[HSE06 ΔSCF on r2SCAN+rVV10 geometries] α-cristobalite SiO2(101) surface with 4.9 single silanol groups per nm², O atom (in Cl2HOZr; bonded to H and Zr; donating an H bond to O) of the adsorbed product of the step O-ZrCl3* + H2O → O-ZrCl2(OH)* + HCl (earlier: ZrCl4 binds at O-H and loses Cl as HCl), adsorbed at an areal density of 0.61/nm² (remark: its lab check passed, but had no case like this; the product may have lower forms): E_B(O 1s) (adsorbate-free surface E_vac = 0, calibrated to one experimental line) = 536.92 eV, ΔBE(O 1s) vs. the substrate peak = -1.04 eV
[optB88-vdW on rev-vdW-DF2 geometries] pristine (0001) facet of Ru, ordered monolayer of the thiol C12H23F3S (R-SH → RS* + ½ H2, R = 12,12,12-trifluorododecyl), grafting density 3.97 molecules/nm², 1 per simulation cell (remark: not checked against measurements; noisy by about 0.05 eV): work function of the surface without the monolayer = 5.32 eV
[r2SCAN+rVV10 with HSE06 band edges] 3R-MoS2 (space group #160), interstitial W, under the most favourable growth conditions for the dopant, Δμ_W = 0 eV relative to the elemental phase (remark: a lower state may be missing; an unsure finite-size correction; not checked against measurements): E_form at the VBM (q = +4) = 3.44 eV, E_form at the VBM (q = +3) = 2.70 eV
[DFT-HSE06] diamond cubic Si (space group #227), substitutional Ag, charge -2, spin 1/2, about C1 symmetry, nucleus: Si with 4 Si at 2.34 to 2.37 Å, 5.92 Å from the atom with the most spin: site spin magnetisation (Voronoi-cell integration) = 0.022 electrons, N_s↑ − N_s↓ in the atom's PAW sphere = 0.002 electrons, p-orbital spin population in the atom's PAW sphere = 0.007 electrons, d-orbital spin population in the atom's PAW sphere = 0.001 electrons
[rev-vdW-DF2//r2SCAN+rVV10] amorphous InGaZnO4 with 6.9 OH per nm², reaction O-H* + O-MoF5* → (O)2MoF4* + HF (later ligand exchange; following O-H* + MoF6 → O-MoF5* + HF; the grafted Mo is bonded to one O and one OH of the surface), 1.16 nm² cell (remark: not checked against measurements; one patch of a glass that a learned potential made): ΔE_rxn (separated products) = 0.89 eV, ΔE_rxn (separated products, best site found) = 0.50 eV, ΔE(ads. products), pre-desorption reaction energy = 0.51 eV, desorption energy E_des (gaseous product) = 0.38 eV
[DFT-PBEsol] m-HfO2 (P21/c), pinned to the (001) surface mesh of the polar phase at +2% biaxial strain, own lowest-energy film orientation (remark: not checked against measurements): energy relative to the polar orthorhombic Pca2_1 film = -92.9 meV per formula unit
[DFT-r2SCAN] α-Al2O3, Ru incorporated on the Al sublattice, total spin moment of 1 μB in the 0 charge state and 0 μB in the -1 charge state (remark: such values missed their lab check): ΔE_rel at q = 0, initial geometry q = -1 = 1.06 eV, Huang–Rhys factor on the q = 0 potential energy surface, starting from the q = -1 structure = 13, effective vibrational quantum ħΩ at charge 0 along the generalized coordinate Q between charge states 0 and -1 = 73 meV, ΔE_rel at q = -1, initial geometry q = 0 = 1.04 eV, Huang–Rhys factor on the q = -1 potential energy surface, starting from the q = 0 structure = 13, effective vibrational quantum ħΩ at charge -1 along the generalized coordinate Q between charge states 0 and -1 = 71 meV
[r2SCAN on r2SCAN+rVV10 geometries] Mo(110) with half a monolayer of O adsorbed at three-fold hollows in a (2×1) pattern, Cl atom (bonded to Al, and to 2 Mo of the surface) of intact adsorbed AlMe2Cl, adsorbed at an areal density of 0.89/nm² (remark: at best metastable, as a reacted form is lower): Q_Bader of Cl (ground state) = -0.69 e, Bader charge on Cl in the core-hole state, including the charge of the hole = -0.09 e, screening electrons gained by the adsorbate with the core hole (Bader count, which overstates charge transfer) = 0.40
[DFT-HSE06] hexagonal GaN, interstitial W, charge +3, spin 1/2, about Cs symmetry, nucleus: N with 3 Ga at 1.96 to 1.98 Å and 1 W at 1.98 Å, 1.98 Å from the atom with the most spin, mean of 2 alike: p-orbital spin population in the atom's PAW sphere = 0.013 electrons
[HSE06 on r2SCAN geometries] AlN (space group #186), Al vacancy at the pure-edge threading dislocation with b = a, Burgers vector 1/3⟨11-20⟩, line along [0001], glide plane (1-100), core structure: 4 ring, one defect per 10.0 Å of line (remark: not checked against measurements): lowest-formation-energy charge state in the dislocation core, E_F at midgap = -1 e, thermodynamically stable defect charge state in bulk, midgap Fermi level = -2 e, ε(+2/+1) − E_VBM,bulk at the core = 1.67 eV, ε(+1/-1) − E_VBM,bulk at the core = 2.05 eV, ε(-1/-2) − E_VBM,bulk at the core = 3.03 eV, ε(-2/-3) − E_VBM,bulk at the core = 3.53 eV